At the DFT (LDA) level, Cu2SSe (space group P3m1) (-0.75% biaxial strain in the (0001) plane) shows a V/N of 17.0 Å3/atom.
According to DFT (LDA), Cs2Rb2NCl (space group Pm) has an E_form of -0.44 eV per atom.